DFT results

compound & space group & case & functional & remark & result \\
\hline
Sr2TiN2Br2 & I4/mmm & at 20 GPa & DFT (PBE) & - & volume 16.4 Å³ per atom \\
monoclinic CdPTe$_3$ & #12 & - & PBE+D3(BJ) & - & volume 29.9 Å³ per atom \\
rock-salt SiC & #225 & - & DFT-LDA & - & density of states within about 0.2 eV of the Fermi level 0.152 states/eV per atom; mean Fermi velocity 4.836 10⁵ m/s \\
hexagonal Co$_6$MoTi & #187 & - & MACE-MPA-0 (machine-learned potential) & - & volume 11.6 Å³ per atom \\
Co2OS & P-6m2 & at 2.5 GPa & DFT (PBEsol) & - & lattice constant a 3.021 Å; lattice constant c 5.005 Å; density 6.965 g/cm³; mean distance to the nearest neighbour 2.144 Å; shortest distance from S to its first shell of neighbours 2.142 Å; longest distance from S to its first shell of neighbours 2.142 Å \\
tetragonal ordered BaHf$_{0.5}$Zr$_{0.5}$O$_3$ & #123 & - & DFT (PBE) & - & density 7.082 g/cm³; mean distance to the nearest neighbour 2.278 Å; lattice constant a 4.218 Å; lattice constant c 8.439 Å; mean distance from the Ba site to its 12 nearest neighbours 2.983 Å \\
Ni4N & P-43m & -1% biaxial strain in the (001) plane & PET-OMAD-S (machine-learned potential) & - & energy relative to the unstrained cell 0.417 meV/atom; mean in-plane stress, positive in tension -0.573 GPa \\
orthorhombic VTaTi$_2$S$_8$ & #35 & +1.5% biaxial strain parallel to (100) & HSE06 hybrid DFT & - & computed band gap 0.00 eV \\
trigonal Na$_3$BrI$_2$ & #164 & +2% biaxial strain parallel to (0001) & DFT (PBEsol) & - & volume 31.2 Å³ per atom \\
trigonal Ge$_6$O & #163 & - & r2SCAN meta-GGA & - & density of states within about 0.4 eV of the Fermi level 0.395 states/eV per atom \\
orthorhombic ordered Ba$_{0.5}$Sr$_{0.5}$Zr$_{0.5}$Ti$_{0.5}$O$_3$ & #25 & +4.5% biaxial strain parallel to (001) & rigid-ion Morse (force field) & doubtful & volume 14.5 Å³ per atom \\
tetragonal NiRuSi$_2$ & #123 & at p = 1.5 GPa & DFT (PBEsol) & - & density of states within about 0.2 eV of the Fermi level 0.335 states/eV per atom; mean Fermi velocity 4.818 10⁵ m/s \\